According to PBEsol, the (101) facet of La3Si (lanthanum silicide) [P42/n] has a WF of 2.9 eV.
According to r2SCAN, the (3-2-12) surface of Ca3Au4 [R-3] (remark: perhaps lowered by a distortion) has a surface energy of 0.7 J/m².
At the r2SCAN+rVV10 level, NbTeSe [P21/m] shows a formation enthalpy of -0.7 eV/atom.
At the HSE06 level, RbZn2(BO3)Cl2 [R32] shows a volume per atom of 22 Å³ per atom.
At the r2SCAN level, the (301) facet of Co-Ni compound Co5Ni4 [I4/mmm] shows a WF of 5.0 eV.
According to learned potential, on a structure that it relaxed and DFT didn't, the (112) facet of Sr-Pt-Cu compound Sr2Pt2Cu [Immm] has a H adsorption energy from a machine-learned potential (geometry optimized with that potential, not DFT) of -0.59 eV.
At the r2SCAN level, the Ca-Pd compound CaPd3 [Pm-3m] shows a shear modulus of elasticity of 36 GPa and an elastic modulus of 97 GPa.
At the a search for surface states (r2SCAN) level, Ag3PbP7 (silver lead phosphide) [P21/m] (face: (0 0 1)) (remark: a narrow gap among heavy atoms, without spin-orbit coupling) shows a calculated energy range of the band gap covered by surface states of 0.08 eV, a calculated band gap narrowing due to occupied surface states of 0.01 eV and a calculated energy depth to which empty surface states extend into the bandgap of 0.07 eV.
According to HSE06, Sc6WO12 [R-3] has a formation enthalpy of -3.4 eV/atom. In experiments on Sc6WO12 (R-3), the formation enthalpy is -6577.2 kJ/mol.
According to r2SCAN, MoCoB (molybdenum cobalt boride) [Pnma] has a formation enthalpy of -0.4 eV/atom.
At the r2SCAN level, Mg3ZnSe4 [Pmn21] shows a density of 3.72 g cm⁻³, a ΔE vs. competing phases of 10 meV per atom and a cohesion energy of 3.40 eV/atom.
At the r2SCAN level, Be15VS16 [R3m] shows a density of 2.43 g cm⁻³, a ΔE vs. competing phases of 60 meV per atom and a cohesion energy of 4.56 eV/atom.
According to r2SCAN, the (10-1) surface of Sr5LaO6 [C2/m] (remark: on (10−1), next to O and Sr) has a dissociative adsorption barrier of gas-phase H2 (r2SCAN) of 0.44 eV, an E_FS(H2 dissociation, adjacent fragments, r²SCAN) of 0.40 eV and a DFT-r2SCAN transition-state energy for bond cleavage in H2 of 0.44 eV.
According to r2SCAN, CaFe2B6 (calcium iron boride) [Immm] has an equilibrium crystal shape (ECS) elongation of 1.18, a flatness of the equilibrium crystal habit of 1.12, a mean surface energy of the equilibrium morphology of 2.11 J/m² and a nanoparticle formation energy (size 5 nm) of -0.202 eV/atom.
At the HSE06 level, CuMgInTe3 (copper magnesium indium telluride) [I-42d] shows a calculated smallest direct gap of 1.52 eV, a bandgap calculated with spin–orbit coupling (SOC) of 1.28 eV, a density of 5.13 g cm⁻³ and a ΔE vs. competing phases of 11 meV per atom.
According to r2SCAN+rVV10, MgRuSb (magnesium ruthenium antimonide) [F-43m] has a bulk modulus B_0 of 114 GPa.
According to r2SCAN, a single gold impurity atom in Ti-Nb compound TiNb2 [C2/m] has a dissolution energy of gold of -1.24 eV, an enthalpy of dissolution per Au atom at saturation of 0.31 eV and a relaxation volume of the Au solute of -3.5 Å^3.
At the derived from a search for surface states (r2SCAN+rVV10) level, Cd2P3Cl [C2/c] shows a fraction of the bulk semilocal band gap retained at the surface of 100 %.
According to r2SCAN, the (100) facet of TiO (titanium oxide) [Fm-3m] has a surface energy of 0.8 J/m².
At the r2SCAN+rVV10 level, the (021) facet of Lu2Zr2O7 (lutetium zirconium oxide) [C2/m] shows a surface energy of 1.4 J/m².
At the r2SCAN level, Sc11Ga20RuO48 (scandium gallium ruthenium oxide) [P1] shows a net magnetization of 0.0 μ_B/atom.
According to r2SCAN, BaGeN [P4/nmm] has a density of 5.55 g cm⁻³, a ΔE vs. competing phases of 117 meV per atom, a cohesion energy of 4.16 eV/atom and a N(E_F) of 0.25 per eV per atom.
At the r2SCAN level, KCu3Sb2 [C2/m] shows a charge-current spin polarization P_j (majority spin positive) of 0.00 %, a smallest principal plasma frequency of 1.82 eV, a free-carrier plasma frequency along the direction where it is highest of 5.28 eV, an electron mean free path–resistivity product λρ_0 of 22.4 10⁻¹⁶ Ω m², a resistivity–mean free path product along the most favorable axis of 11.4 10⁻¹⁶ Ω m² and a resistivity–mean free path product along the least favorable axis of 80.5 10⁻¹⁶ Ω m².
At the band alignment in G0W0 (on r2SCAN's bands) level, the (010) facet of Y3AlO6 (yttrium aluminum oxide) [Cmc21] shows a G0W0 ionization potential of 8.54 eV and an EA (G0W0) of 1.77 eV.